First-principles data

cubic lanthanum dihydride, +3% biaxial strain in the (110) plane by PET-OMat-S (machine-learned potential) => elastic strain energy 10.35 meV/atom, mean biaxial stress (tension positive) 3.511 GPa
tetragonal barium metaplumbate, -2% biaxial strain in the (100) plane by optPBE-vdW => elastic strain energy 8.106 meV/atom, mean biaxial stress (tension positive) -3.898 GPa
Ir4P4Te3S (R3, rhombohedral), +3% biaxial strain in the (0001) plane, other dimensions held by DFT-r2SCAN => elastic strain energy 35.23 meV/atom, mean biaxial stress (tension positive) 9.785 GPa
Cd3Zn3S2Te4 (P3m1), +3.38% shear strain between [1-100] and [0001] by DFT (LDA) => elastic strain energy 1.497 meV/atom, shear component of the stress tensor 0.523 GPa
Zn2SnSiAs4 (I-42m, tetragonal), +1.6% biaxial strain in the (001) plane by DFT-r2SCAN => elastic strain energy 3.951 meV/atom, mean biaxial stress (tension positive) 1.663 GPa
4H-silver (P63/mmc, hexagonal), -1% biaxial strain in the (0001) plane by EAM (force field) => elastic strain energy 2.202 meV/atom, mean biaxial stress (tension positive) -2.110 GPa
Y6MoO12 (R-3), +1.5% uniaxial strain along [11-20] by DFT-PBEsol => elastic strain energy 1.464 meV/atom, uniaxial stress (tension positive) 2.328 GPa
Be4Si3CN8 (C2), -2.4% uniaxial strain along [001] by DFT-PBEsol => elastic strain energy 7.260 meV/atom, uniaxial stress (tension positive) -12.19 GPa
MgCdZn3S5 (R3m), -2% uniaxial strain along [1-100] by DFT-PBEsol => elastic strain energy 1.869 meV/atom, uniaxial stress (tension positive) -1.408 GPa
Ga3AlPAs3 (Pmm2, orthorhombic), +1.5% uniaxial strain along [010], other dimensions held by DFT-r2SCAN => elastic strain energy 2.289 meV/atom, uniaxial stress (tension positive) 2.176 GPa
cinnabar (HgS) (P3221), +2% biaxial strain in the (0001) plane by PET-OMAD-S+D3(BJ) (machine-learned potential) => elastic strain energy 2.438 meV/atom, mean biaxial stress (tension positive) 0.881 GPa
AcSBr (P4/nmm), +2.4% uniaxial strain along [001], other dimensions held by DFT-r2SCAN => elastic strain energy 4.863 meV/atom, uniaxial stress (tension positive) 1.980 GPa
Pb2SnS3 (Immm, orthorhombic), +1.5% biaxial strain in the (010) plane, other dimensions held by DFT-PBEsol => elastic strain energy 5.487 meV/atom, mean biaxial stress (tension positive) 2.247 GPa
ZrTiPt2Si2 (P-4m2, tetragonal), -4.5% biaxial strain in the (001) plane, other dimensions held by DFT-r2SCAN => elastic strain energy 97.93 meV/atom, mean biaxial stress (tension positive) -21.39 GPa
Pt2AgAu5 (I4/mmm, tetragonal), -3% uniaxial strain along [110], other dimensions held by PET-OMAD-S (machine-learned potential) => elastic strain energy 9.937 meV/atom, uniaxial stress (tension positive) -6.817 GPa
BeCdO2 (I-42d), -2% uniaxial strain along [100] by SCAN+rVV10 => elastic strain energy 1.816 meV/atom, uniaxial stress (tension positive) -2.631 GPa